YNiC<sub>2</sub> (Amm2) by r2SCAN0 => atomic volume 12.0 A^3/atom